Computed values

## Ta3Nb6Pt in P21/m
r²SCAN results
worst-axis ρ0λ: 17.4 ×10⁻¹⁶ Ω m²

## Sc2Mn4Ga3C3 in C2/c
r²SCAN results
worst-axis ρ0λ: 104 ×10⁻¹⁶ Ω m²
degree of transport spin polarisation: 9 %